DFT results

Within r²SCAN, Mg7AlO7 (P4/mmm) is found to have a ΔEf of -2.66 eV per atom.
Within r²SCAN+rVV10, CsBiTe2 (P63/mmc) is found to have a ΔEf of -0.74 eV per atom.